First-principles data

Compound & Space group & Theory & Result \\
\hline
Ag2 Hg1 Se3 Si1 Te1 & Cm, No. 8 & r2SCAN+rVV10 & net magnetic moment μ 0.00 μ_B/atom \\
C2 Nd28 O41 & P1̄, No. 2 & r2SCAN meta-GGA & average volume per atom 15.6 Å³ per atom \\